Calculated properties

Ga2NAs [P3m1], V_N[0] defect, 36-atom supercell by LDA → density of electronic states g(E) within roughly 0.4 eV on either side of the Fermi level 0.169 states/eV per atom
CdGe3S4 [R3m] by PBE (remark: doubtful) → density of electronic states g(E) within roughly 0.4 eV on either side of the Fermi level 0.052 states/eV per atom
Ti2PbBiO6 [R3], atomically thin sheet, layer count 2 by rVV10 → calculated band gap 0.00 eV
InGa5N6 [Cm], neutral In-on-Ga antisite (site 5 of 5), 36-atom cell by HSE06@PBE → calculated width of the largest electronic gap close to EF 2.400 eV, calculated energy separation between the highest filled and lowest empty states 2.400 eV
Co3NiSi8 [Pmmm], Ge_Si defect (next to 4 Co), on 1 of 16 sublattice sites by LDA (remark: doubtful: it includes the strain energy of another functional's geometry) → substitution energy E_sub 0.76 eV
BiSb3Te6, V_Te[0] defect (site 6 of 6) in a sheet, 20-atom supercell by PBE+D3 (remark: doubtful) → ionization potential (IP) 4.64 eV
Ga3AlN4 [Pm], Cd_Ga defect (site 2 of 3), on 1 of 12 sublattice sites by LDA (remark: doubtful) → net spin magnetisation per cell 0.006 μ_B, largest on-site spin moment 0.001 μ_B
Mg3Sb2 [P-3m1], Ga substituting for Mg (7-fold site), 1 in 27 by PET-OMAD-S+D3(BJ) (machine-learned potential) → substitution energy E_sub 0.65 eV
ScAu2, thin film exposing the (001) face, thickness ≈ 13 Å by r2SCAN → density of electronic states g(E) within roughly 0.2 eV on either side of the Fermi level 0.625 states/eV per atom
SnPbO2 [P4/nmm], sheet, 3 layers by rev-vdW-DF2 (remark: doubtful) → ionization potential (IP) 3.71 eV
LaPd2Sb2 [P4/nmm] by PBE → density of electronic states g(E) within roughly 0.2 eV on either side of the Fermi level 0.401 states/eV per atom
3R-WS2 [R3m], atomically thin sheet, layer count 4 by PBE+D3(BJ) → hole conductivity effective mass (directional harmonic mean) 0.644 m₀